Crystal; Space group; Theory; Hole effective mass in the heaviest direction [m_e]; VB1–VB2 splitting at the VBM [eV]; Smallest splitting between the lowest and next conduction bands near the conduction band minimum [eV]; Smallest separation ΔE_min to the next band for near-edge hole states [eV]; Magnitude of the exchange splitting of the conduction band edge [eV]; Energy separation between the VBM and the opposite-spin valence band edge [eV]
rhombohedral InLu3O6; R-3; r²SCAN; 6.27; 0.22; 1.76; 0.00; 0.00; 0.00